DFT results

formula  space group  system  theory  electronic density of states at the Fermi energy, N(E$_F$) [states/(eV atom)]
NiSi$_2$  #225  free-standing 3.05 nm thick (110) film, number of atomic layers N = 16  PBEsol on rescaled r2SCAN geometries  0.264